1. hexagonal LaCu6Ga4 (space group P-6m2): r2SCAN ΔHf -0.26 eV/atom